Calculated properties

TiAlCu3 (space group R3m, No. 160)
functional: MACE-MPA-0 (machine-learned potential)
Debye temperature derived from elastic moduli: 293.9 K

Fe5Ag2Pt2Ni (space group Pmm2, No. 25)
functional: PET-OMat-S (machine-learned potential)
Debye temperature derived from elastic moduli: 375.9 K

Mo4Mn5CrFe2 (space group C2/m, No. 12)
functional: DFT (PBEsol)
Debye temperature derived from elastic moduli: 554.0 K

Ag2HgSiS3Te (space group Cm, No. 8)
functional: DFT (PBEsol)
Debye temperature derived from elastic moduli: 193.2 K

SrLaTeSe (space group R3m, No. 160)
functional: DFT (PBEsol)
Debye temperature derived from elastic moduli: 235.3 K

Sc5As3Se3 (space group Pmm2, No. 25)
functional: PET-OMat-S (machine-learned potential)
Debye temperature derived from elastic moduli: 129.1 K

CsTiTe2 (space group C2/c, No. 15)
functional: DFT (r2SCAN)
Debye temperature derived from elastic moduli: 111.2 K

ordered TiRhAs0.5P0.5 (space group P-4m2, No. 115)
functional: DFT (PBEsol)
Debye temperature derived from elastic moduli: 394.4 K

Sr2Y2O5 (space group C2/m, No. 12)
functional: MACE-MPA-0 (machine-learned potential)
Debye temperature derived from elastic moduli: 410.9 K

TiV2Si6 (space group C222, No. 21)
functional: DFT (PBEsol)
Debye temperature derived from elastic moduli: 796.5 K

Rb6TeSF2 (space group Fm-3m, No. 225)
functional: PET-MAD-S 1.6+D3(BJ) (machine-learned potential)
Debye temperature derived from elastic moduli: 195.7 K

InTaO3 (space group C2/m, No. 12)
functional: DFT (r2SCAN)
Debye temperature derived from elastic moduli: 178.9 K